Calculated properties

r2SCAN+U run on double perovskite Sr2FeMoO6 (space group I4/m) finished: energy of formation = -2.55 eV per atom
r2SCAN run on orthorhombic Cu1 Gd2 Rb1 S4 (space group Cmcm) finished: elongation of the equilibrium shape = 1.08, flatness of the equilibrium shape = 1.04, share of the equilibrium shape on its main form of face = 63 %, mean surface energy of the equilibrium shape = 0.50 J/m², formation energy of a 5 nm particle = -1.785 eV per atom, sphericity of the equilibrium shape = 0.84
r2SCAN run on tetragonal Mn1 Ni15 Zn4 (space group P4/mmm) finished: bulk modulus = 191 GPa
r2SCAN+D4 run on tetragonal I2 Li4 O1 (space group I4/mmm) finished: net moment = 0.00 μB per atom